DFT results

Q: What does MS-B86bl give for ordered Ga₀.₇₅Al₀.₂₅P₀.₂₅As₀.₇₅ (Amm2, orthorhombic) (+1.5% biaxial strain in the (001) plane)?
A: The energy relative to the unstrained structure is 4.351 meV atom⁻¹ and the mean in-plane normal stress in the tension-positive convention is 1.940 GPa.